First-principles data

compound  space group  method  computed E_g^dir [eV]
Cs2H2FBr3  Fmm2  GW (G0W0@r2SCAN)  6.759